alpha-Al2O3, Mg_Al–F_O, charge -1, spin 1/2, about C1 symmetry, nucleus: F with 1 Al at 1.73 Å and 1 Mg at 1.94 Å, part of the defect, 2.62 Å from the atom with the most spin
functional: HSE06 hybrid DFT
remark: this charge is never the stable one; in a test radical the isotropic part was over 25% off the all-electron value
Fermi contact hyperfine constant for ¹⁹F: 1723 MHz
anisotropic ¹⁹F hyperfine constant b (A∥ = a + 2b): 140 MHz

α-quartz SiO2(0001) surface at a geminal hydroxyl coverage of 9.7 nm⁻², Si atom (in Cl5Si2; bonded to 2 Cl and Si, and to O of the surface) of the adsorbed product of the step O-H* + Si2Cl6 → O-Si(SiCl3)Cl2* + HCl (SiCl3 = trichlorosilyl), surface coverage 0.70 nm⁻²
functional: r2SCAN on r2SCAN+rVV10 geometries
remark: the product may have lower forms
Bader atomic charge q(Si) in the electronic ground state: 2.37 e
Bader charge of Si with the core hole (hole charge included): 1.69 e
Bader electrons gained by the adsorbate upon core-hole creation (overestimates the charge transfer): 0.21

the reaction CH3C(C)NC(CH2)NC(CH2)CH2* → CH3C(C)NCCH2* + CH2C(CH2)N* on Al/Cu-terminated η2-CuAl(001) (axes b < c < a)
functional: harmonic transition-state theory on optB88-vdW//rev-vdW-DF2
remark: the same calculation in rev-vdW-DF2 missed its lab check on barriers
log10(k1/s⁻¹), forward step, T = 200 °C: 2.3
log10(k1/s⁻¹), forward step, T = 300 °C: 4.4
log10(k1/s⁻¹), forward step, T = 400 °C: 5.8
log10 of the reverse rate constant in s⁻¹ at 300 °C, per site at unit coverages: -2.5

Si diffusion along the Σ11 (113)[1-10] symmetric tilt grain boundary in fcc Cu
functional: DFT (PBEsol)
remark: the same calculation in r2SCAN missed its lab check
E_seg relative to the most stable bulk Cu site (negative = bound): -0.09 eV

3C polytype of SiC (F-43m) with lead substituting for 3.12% of the silicon at a dopant density of 1.5×10²¹ cm⁻³, neutral dopants on a regular lattice, r2SCAN cell of the dopant-free crystal, SOC off
functional: r2SCAN meta-GGA
remark: the same calculation in HSE06 missed its lab check
calculated change in Eg with doping (host-like valence edge to host-like conduction edge): 0.012 eV

gas-phase ion-pair formation e⁻ + Hf(CF3)(NMe2)3 → Hf(CF3)(NMe2)2⁺ (rearranged) + NMe2⁻ + e⁻
functional: r2SCAN-D4//ωB97X-D3(BJ)
remark: not checked against measurements
reaction threshold energy from thermochemistry at 0 K: 7.86 eV

amorphous HfO2 on amorphous InGaZn4O7, Hf atom (bonded to 5 O at 2.03 to 2.22 Å and 1 N at 2.34 Å; bonded to the added N; 0.4 Å into the amorphous HfO2 from the interface) at an O vacancy with added N (charge +1; 0.2 Å into the amorphous HfO2 from the interface) in a stack
functional: HSE06 ΔSCF
remark: atoms' shifts narrowly missed their lab check; one small model of the interface; the frozen core made Hf's shifts 21% too large in test molecules
Hf 4f XPS peak shift toward higher binding energy from the average position inside the amorphous HfO2 before the defect is introduced: 0.19 eV

Al(N(CH3)2)Cl adsorbed on Al-terminated D023-ZrAl3(110)
functional: rev-vdW-DF2
remark: this method missed its lab check
reaction energy of formation from solid aluminum and the gases CH4, NH3, HCl and H2: -1.39 eV

AlH(CH3)Cl* dissociating to AlH(CH3)* + Cl* on Al/Cu-terminated θ-CuAl2(101)
functional: harmonic transition-state theory on rev-vdW-DF2
remark: this method missed its lab check on barriers
log10(k1/s⁻¹), forward step, T = 200 °C: 11.4
log10(k1/s⁻¹), forward step, T = 300 °C: 11.7
log10(k1/s⁻¹), forward step, T = 400 °C: 11.9
log10 of the reverse rate constant in s⁻¹ at 300 °C, per site at unit coverages: 11.4
base-10 logarithm of the reactive sticking coefficient at 300 °C: 0.0

bixbyite In2O3 (Ia-3), N on O's site, net spin 1 μB at charge 0 and 0 μB at charge -1
functional: HISS
remark: such values missed their lab check
vertical absorption energy for exciting an electron from the defect at charge -1 to the conduction band: 2.13 eV

monoclinic ZrO2, Se_O defect, 3-fold Zr-coordinated O site, mean distance 2.09 Å, total magnetic moment 0 μB for q = +8 and 1 μB for q = +7
functional: HSE06 hybrid DFT
remark: it has rearranged away from the named sites; one charge is never the lowest (negative U); an unsure charge correction; such energies were too low in their lab check
vertical optical emission energy, conduction band to defect, charge +8 before capture: 2.07 eV

gallium atom replacing molybdenum in a free-standing 2H-MoTe2 monolayer
functional: r2SCAN+rVV10
remark: a lower bound, as the guest's own compounds aren't counted; not checked against measurements
Mo-rich formation energy for charge state q = 0, with gallium supplied from solid Ga: 2.86 eV
Te-rich formation energy for charge state q = 0, with gallium supplied from solid Ga: 2.20 eV

lone Co ad-atom on Zr(0001)
functional: r2SCAN+rVV10
remark: this method missed its lab check on metal adatoms; the adatom is metastable, as it's lower once it enters or rearranges the surface; functionals disagree on its spin; the slab's magnetism may be an artefact
adatom binding energy relative to the free atom (negative = bound): -4.199 eV

beta-Ga2O3 (C2/m, #12), Mg_Ga–Al_Ga, ground-state configuration in each charge state
functional: HSE06 hybrid DFT
remark: not checked against measurements
relaxation volume in charge state 0: 0.5 Å3

the reaction Ru(Me-amd)2(CO)2* → Ru(CH3NC(CH3)NCH2)(Me-amd)(CO)2* + H* on Ru(0001) precovered with 12.6 Si per nm², 1.59 nm² cell, Me-amd: N,N'-dimethylacetamidinate
functional: harmonic transition-state theory on optB88-vdW//rev-vdW-DF2
remark: the same calculation in rev-vdW-DF2 missed its lab check on clean surfaces' barriers; the layer has a lower arrangement that the search missed; the surface itself rearranges; the search may have missed a lower arrangement of the layer
base-10 logarithm of the reactive sticking coefficient at 300 °C: -2.3

O interstitial in amorphous In-Ga-Zn-O (In:Ga:Zn = 3:1:2), site hosting a peroxo group at defect charge 0, one O having Zn and In neighbors at 1.93 and 2.44 Å respectively, its partner three In at 2.27, 2.31 and 2.32 Å
functional: DD-PBE0
remark: a learned potential made the glass; not checked against measurements, and a related check on crystals missed; one site in one model; includes a lasting rearrangement of the glass
(0/2-) transition level below the conduction band: 1.42 eV
(0/2-) transition level above the valence band: 1.67 eV